crystal  case  functional  remark  result
a-Si3N4 with 4.3 NH2/nm² and 4.3 NH/nm²  reaction N-H* + HfCp(NMe2)3 → N-Hf(C5H5)(NMe2)2* + HNMe2 (HfCp(NMe2)3 = (cyclopentadienyl)tris(dimethylamido)hafnium), 1.16 nm² cell  r2SCAN+rVV10  this method missed its lab check on barriers; a lower, reacted state exists; its edge-sharing tetrahedra may be unusually reactive; one patch of a glass that a learned potential made; the slab has a lower form  energy barrier with respect to the adsorbed state 0.61 eV
TiN(111) + 1 ML O (next-layer N sites) + 1/3 ML H (on O)  reaction O-[C6H11]* + HfCl4 → O-HfCl3* + [C6H11]Cl at a full inhibitor layer of 3-hexyne (bound by hexyne + H* → C6H11*; 3.1 per nm²), less one molecule per cell,, 1.62 nm² cell, gas at 10 Pa  transition-state theory on optB88-vdW//r2SCAN+rVV10  not checked against measurements; from a constrained structure, not a true saddle; with estimated vibrations  log10 of the first-order rate constant for reaction of the adsorbed species, in s⁻¹, at 250 °C -24.4
bare Cu(111)  reaction Ru(acac)3 → C15H20O6Ru* + H* (by C-H scission; Ru(acac)3 = tris(acetylacetonato)ruthenium), 1.48 nm² cell  rev-vdW-DF2//r2SCAN+rVV10  r2SCAN+rVV10 missed its lab check on barriers  ΔE‡ relative to the separated reactants 0.30 eV
Si0.5Ge0.5(100), with OH on each dimer's Si and H on its Ge, on alternate sides of the row  reaction Ru(tmm)(CO)3 → Ru(tmm)(CO)2* + CO (Ru(tmm)(CO)3 = tricarbonyl(trimethylenemethane)ruthenium) at a full inhibitor layer of (dimethylamino)trimethylsilane (bound by SiMe3(NMe2) + H* → SiC3H9* + C2H7N; 3.3 per nm²), 1.22 nm² cell  optB88-vdW//r2SCAN+rVV10  not checked against measurements; from a constrained structure, not a true saddle; one random arrangement of the alloy  ΔE‡ relative to the separated reactants 5.66 eV; energy barrier with respect to the adsorbed state 6.29 eV; inhibitor-induced shift in transition-state energy (inhibited minus uninhibited surface, each at its best site) 4.79 eV
pristine W(110)  reaction Hf(OiPr)4 → Hf(OiPr)3* + OiPr* (Hf(OiPr)4 = tetraisopropoxohafnium) at a full inhibitor layer of butanethiol (bound by BuSH → C4H9S* + ½ H2; 6.1 per nm²), 1.48 nm² cell  optB88-vdW//r2SCAN+rVV10  not checked against measurements; a structure isn't fully relaxed; from a constrained structure, not a true saddle  ΔE‡ relative to the separated reactants 8.20 eV; energy barrier with respect to the adsorbed state 9.22 eV; inhibitor-induced shift in transition-state energy (inhibited minus uninhibited surface, each at its best site) 11.26 eV
native cobalt oxide, modelled as wurtzite CoO(0001) with 5.7 bridging OH/nm²  reaction O-[C6H11]* + Ru(EtCp)2 → O-Ru(EtCp)* + [C6H11]EtCp (Ru(EtCp)2 = bis(ethylcyclopentadienyl)ruthenium) at a full inhibitor layer of 3-hexyne (bound by hexyne + H* → C6H11*; 2.8 per nm²), 1.40 nm² cell, gas at 10 Pa  transition-state theory on r2SCAN+rVV10  not checked against measurements; from a constrained structure, not a true saddle; with estimated vibrations  log10 of the pre-exponential factor for the reaction from the adsorbed state in s⁻¹ at 250 °C 13.3; log10 of the first-order rate constant for reaction of the adsorbed species, in s⁻¹, at 250 °C -46.3
bare c-TaN(100) (distorted)  reaction butanal → C4H7O* + H* (by C-H scission, with the H going to the surface's N), 1.54 nm² cell  r2SCAN+rVV10  this method missed its lab check on barriers; a bond of the adsorbed molecule is much longer than in the gas; its electronic state is in doubt; the ideal slab's distortion is peculiar to this cell  energy barrier with respect to the adsorbed state 1.17 eV
OH-terminated hexagonal La2O3(0001) at a coverage of 10.0 OH nm⁻²  reaction [C6H6N]* + MoO2Cl2 → Cl* + [C6H6N]MoO2Cl at a full inhibitor layer of aniline (bound by aniline + OH* → C6H6N* + H2O; 3.3 per nm²), 1.20 nm² cell, gas at 10 Pa  transition-state theory on rev-vdW-DF2//r2SCAN+rVV10  not checked against measurements; from a constrained structure, not a true saddle; other bonds change too; the constraint may raise the top; the slab has a lower form; the surface has many forms, and lower ones may exist; with estimated vibrations  log10(k_rev/s⁻¹) at 400 °C 2.6
amorphous SiO2 with 4.1 OH per nm²  reaction RuCpEt(CO)2 → Ru(C5H5)Et(CO)* + CO (RuCpEt(CO)2 = dicarbonyl(cyclopentadienyl)(ethyl)ruthenium) at a full inhibitor layer of bis(dimethylamino)dimethylsilane (bound by SiMe2(NMe2)2 + H* → SiC4H12N* + C2H7N; 2.1 per nm²), 1.45 nm² cell, gas at 10 Pa  transition-state theory on optB88-vdW//r2SCAN+rVV10  not checked against measurements; from a constrained structure, not a true saddle; one patch of a glass that a learned potential made; the slab has a lower form; with estimated vibrations  log10 of the first-order rate constant for reaction of the adsorbed species, in s⁻¹, at 250 °C -13.2
Si(100)-(2×1):NH2,H (one pair per dimer, NH2 confined to one side of the dimer row)  reaction MoCl5 → MoCl5* (in which the surface's Si-Si bond parts), 1.18 nm² cell  HSE06-D3(BJ)//r2SCAN+rVV10  not checked against measurements; other bonds change too  energy of the adsorbed products relative to the separated reactants -2.20 eV
pristine Ru(0001)  reaction Ru(tmm)(CO)3 → Ru(tmm)(CO)2* + CO* (Ru(tmm)(CO)3 = tricarbonyl(trimethylenemethane)ruthenium) at a full inhibitor layer of 1-octanethiol (bound by OctSH → C8H17S* + ½ H2; 5.7 per nm²), 1.57 nm² cell  r2SCAN+rVV10  an unconfirmed saddle; the inhibitors move aside, over an unknown barrier  reacting Ru-C distance at the transition state (shorter of two) 2.57 Å; longer active Ru-C distance in the transition state 3.83 Å; reacting ruthenium–ruthenium internuclear distance in the activated complex 2.71 Å
disordered RuO2 layer on Ru(0001), with 3.8 OH per nm² (a model of ruthenium's native oxide)  reaction [C4H9O3P]H* + Ru(EtCp)2 → [C4H9O3P]Ru(EtCp)* + EtCpH (Ru(EtCp)2 = bis(ethylcyclopentadienyl)ruthenium) at a full inhibitor layer of butylphosphonic acid (bound by BuPO3H2 + OH* → PC4H10O3* + H2O; 3.8 per nm²), less one molecule per cell,, 1.57 nm² cell, gas at 10 Pa  transition-state theory on optB88-vdW//r2SCAN+rVV10  not checked against measurements; from a constrained structure, not a true saddle; its electronic state is in doubt; one patch of a glass that a learned potential made; the reference layer relaxed to a lower form; with estimated vibrations  lg(r_net / s⁻¹) per site, competing pathways excluded, T = 150 °C -12.4; lg(r_net / s⁻¹) per site, competing pathways excluded, T = 250 °C -10.1; lg(r_net / s⁻¹) per site, competing pathways excluded, T = 350 °C -8.6
amorphous HfO2 with 6.7 OH per nm²  reaction O-H* + HfCp(OMe)3 → O-Hf(OMe)3* + CpH (HfCp(OMe)3 = (cyclopentadienyl)trimethoxohafnium) at a full inhibitor layer of aniline (bound by aniline + OH* → C6H6N* + H2O; 4.2 per nm²), less one molecule per cell,, 1.19 nm² cell, gas at 10 Pa  transition-state theory on rev-vdW-DF2//r2SCAN+rVV10  not checked against measurements; a higher saddle may lie on the way; one patch of a glass that a learned potential made; the top may be a constrained point on the way into the layer; with estimated vibrations  log10 of the first-order rate constant for reaction of the adsorbed species, in s⁻¹, at 250 °C -3.4
amorphous WO3 with 4.1 × 10¹⁴ OH/cm² (model of W native oxide)  reaction C4H10O3P* + H2O → BuPO3H2 + OH* at a full inhibitor layer of butylphosphonic acid (bound by BuPO3H2 + OH* → PC4H10O3* + H2O; 1.4 per nm²), 1.46 nm² cell  ωB97M-V//r2SCAN+rVV10  r2SCAN+rVV10 missed its lab check on layers' densities and losses; one patch of a glass that a learned potential made  energy of the adsorbed products relative to the separated reactants -0.01 eV; overall energy change of reaction from isolated reactants to isolated products 1.24 eV; energy required to desorb the gaseous product 1.25 eV
Mo(110)-(2×1)-O (0.5 ML, threefold hollow sites)  reaction Hf(NMe2)4 → C8H23HfN4* + H* (by C-H scission, on the surface's metal atoms; Hf(NMe2)4 = tetrakis(dimethylamido)hafnium) at a full inhibitor layer of (dimethylamino)trimethylsilane (bound by SiMe3(NMe2) → SiC3H9* + C2H6N*; 1.1 per nm²), 1.82 nm² cell  rev-vdW-DF2//r2SCAN+rVV10  not checked against measurements; no path to this product was searched; the inhibitors move aside, over an unknown barrier  energy of the adsorbed products relative to the separated reactants -1.38 eV
amorphous Ta2O5 (4.7 OH per nm²) after chemisorption of Mo(PhEt)2 as O-Mo(PhEt)(PhEt·H)* at O-H* sites, with no ligand released  reaction Mo(PhEt)(PhEt·H)* + H2 → MoH(PhEt)(PhEt·H)* + H* (with that H on an atom that held the fragment), 1.27 nm² cell  r2SCAN+rVV10  one patch of a glass that a learned potential made; the precursor's own reaction is doubtful; the reference surface isn't in its lowest form; the slab has a lower form; the surface rearranged as it relaxed  dTS(H–O) of the bond formed in the reaction 1.15 Å; dTS(Mo–H) of the bond formed in the reaction 1.77 Å; H-H separation in the transition state, bond broken in the reaction 1.14 Å; lower bound on the imaginary frequency of the transition state 760 1/cm